Calculated properties

1. Bi₂Li₃La₃Sb₂ [#82]: MACE-MPA-0 (machine-learned potential) B_0 40 GPa
2. Al₃Np [#221], Ca_Np, 1 of 8 replaced: HSE06 hybrid DFT (remark: not the ground state) near-Fermi-level density of states (DOS, window half-width ≈ 0.4 eV) 0.583 states/eV per atom, spin polarization around the Fermi energy 39.08 %, total spin magnetic moment of the cell 26.36 μ_B, maximum local spin moment 3.456 μ_B
3. Sc₆AsP₂Sb₃ [#12], neutral Sb_P, 36-atom host supercell: HSE03 near-Fermi-level density of states (DOS, window half-width ≈ 0.4 eV) 0.158 states/eV per atom
4. CoTeO₃ (cobalt tellurite) [#62], (001) facet, 10.5 Å thick: HSE06 hybrid DFT (remark: not the ground state) mean distance to the closest neighbouring atom 1.904 Å, separation of the film's two opposite outermost atomic planes 10.23 Å, min. internuclear distance 1.872 Å
5. Ga₆NSbP₂As₂ [#6]: PET-OMAD-S (machine-learned potential) polycrystalline shear modulus in the Voigt-Reuss-Hill approximation 38.26 GPa, Young's modulus E in the Hill approximation 97.63 GPa, max. Γ phonon freq. (computed cell) 517.6 1/cm, ν_VRH 0.276, empirically estimated Vickers hardness 5.778 GPa, longitudinal sound speed in the polycrystalline material 4.883 km/s
6. BiNiLa [#194], Pb_Bi, 1 of 12 replaced: r2SCAN meta-GGA a-axis lattice constant 4.518 Å, unit cell dimension c 17.02 Å, average of the 3 shortest interatomic distances from the doping site 2.611 Å, volume change per atom 0.004 %
7. BiSnAg [#166]: DFT (PBEsol) near-Fermi-level density of states (DOS, window half-width ≈ 0.2 eV) 0.308 states/eV per atom
8. (112̄0) GaZnMg surface [#187], 13.0 Å thick: r2SCAN meta-GGA surface energy per unit area 0.9 J/m2
9. Ca3Ni2Ga3 [C2/m], (010) surface, 8.2 Å film: DFT (PBEsol) surface energy per unit area 1.2 J/m2
10. RaSrBr4 [R-3m], Bi substituting for Sr, 1 in 4: r2SCAN meta-GGA computed largest gap near E_F 2.463 eV, computed energy gap between occupied and unoccupied states 0.000 eV
11. Hf3Si2 [P4/mbm]: r2SCAN meta-GGA a-axis lattice constant 6.991 Å, unit cell dimension c 3.659 Å [measured: a = 7, c = 3.671 Å (U3Si2 type)]
12. Ti4MnRh3 [P4/mmm]: PET-OMat-S (machine-learned potential) cell volume per atom 14 Å³/atom
13. Na2LiCoH6 [P-3m1]: HSE06 hybrid DFT formation energy from the elements -0.3 eV atom⁻¹
14. (110) Al₂RhTa surface [#123], 4.1 Å thick: HSEsol work function 4.4 eV
15. SrTaNO2 [P4mm], P substituting for N, 1 in 6: r2SCAN meta-GGA a-axis lattice constant 3.945 Å, unit cell dimension c 4.597 Å, avg. dopant–NN distance 2.301 Å, volume change per atom 6.126 %
16. ZnPtHf [#63]: PET-MAD-S 1.6 (machine-learned potential) polycrystalline shear modulus in the Voigt-Reuss-Hill approximation 67.62 GPa, Young's modulus E in the Hill approximation 176.6 GPa, ν_VRH 0.306, longitudinal sound speed in the polycrystalline material 4.121 km/s, polycrystalline transverse sound velocity 2.179 km/s, θ_D from the mean sound velocity 281.7 K